Calculated properties

We ran PET-OMat-S (machine-learned potential) on VGa12 (Im-3) and found that its K0 is 57 GPa.
When Ir7Pd2 (P-62m) (on the lattice of Ni7Pd2) is calculated with GGA-PBEsol, the K0 is 844 GPa.